DFT results

formula; symmetry; system; theory; remark; formation enthalpy [eV]
ordered SnS1.25Se0.75; No. 160; neutral Se-on-S antisite (SeS) (site 3 of 3), 24-atom cell, from the pure elements; GGA-PBE; -; 0.0
ordered Hf0.75Ti0.25O2; No. 121; neutral Ti-on-Hf antisite (TiHf) (8-fold site), 24-atom cell, from the pure elements; MACE-MPA-0 (machine-learned potential); -; 2.8
rock-salt InN; -; neutral In-on-N antisite (InN), 32-atom cell, In-rich; GGA-PBEsol; -; 7.2
ReNCl4; I4; neutral Re vacancy, 24-atom cell, from the pure elements; GGA-PBE; doubtful: it includes the strain energy of another functional's geometry; 5.4
Pd2Si; No. 139; neutral Si-on-Pd antisite (SiPd), under +1.5% of biaxial strain in the (001) plane, 24-atom cell, Si-rich; GGA-PBEsol; -; 0.8
ZnH2O2; -; neutral H vacancy (VH) in a sheet, 35-atom cell, from the pure elements; SevenNet-l3i5+D3(BJ) (machine-learned potential); -; 2.7
Hf3InN4; No. 221; neutral N vacancy (VN) (next to 6 Hf), 32-atom cell, from the pure elements; GGA-PBE; doubtful; 3.0
SnZnSSe; No. 160; neutral Se vacancy (VSe), 28-atom cell, from the pure elements; LDA; doubtful: it includes the strain energy of another functional's geometry; 2.1